Compound, System, Functional, Remark, Result
zinc-doped InSb (F-43m) with a dopant concentration of 4.5×10²⁰ atoms/cm³ (3.12% of the indium replaced), "uncharged dopants in a regular array, lattice held at its r2SCAN+rVV10 size and shape before doping, -43m symmetry at the dopant", r²SCAN, not checked against measurements, mean bond distance between the zinc atom and its first neighbours 2.652 Å; magnitude of the Zn off-centring from the lattice site 0.00 Å; mean nearest-neighbour distance at the substitution site in the pristine host 2.824 Å
heavily Zn-doped InAlP₂ (P-4m2) with 3.12% substitution on the In sublattice (3.4×10²⁰ cm⁻³), "atomically ordered alloy, regular array of charge-neutral dopants, local symmetry -42m, undoped lattice constants from r2SCAN", r²SCAN, not checked against measurements, mean bond distance between the zinc atom and its first neighbours 2.401 Å; magnitude of the Zn off-centring from the lattice site 0.00 Å; mean nearest-neighbour distance at the substitution site in the pristine host 2.538 Å
4H-SiC (P63mc) with Zn on 6.25% of the Si sites (3.0×10²¹ cm⁻³), "periodic array of neutral dopants, site beside 4 C (hexagonal), at the undoped r2SCAN lattice, site symmetry 3m", r²SCAN, "not checked against measurements; another form is close in energy, and other methods may prefer it", mean bond distance between the zinc atom and its first neighbours 2.029 Å; shortest Zn nearest-neighbor distance 1.968 Å; maximum nearest-neighbor (NN) distance d_max of Zn 2.050 Å; magnitude of the Zn off-centring from the lattice site 0.06 Å; supercell magnetic moment per dopant atom 0.42 μ_B; mean nearest-neighbour distance at the substitution site in the pristine host 1.888 Å